First-principles data

Calculations on N on O's site next to Zr on Hf's site in monoclinic HfO2 (P21/c) (charge +2, spin 1/2, on the O site with 3 Hf at a mean 2.08 Å, about C1 symmetry) with r2SCAN on HSE06 geometries yield a summed spin population Σρ(Hf) of 0.01 electrons, a summed spin population Σρ(N) of 0.76 electrons, a summed spin population Σρ(O) of 0.23 electrons and a summed spin population Σρ(Zr) of -0.01 electrons.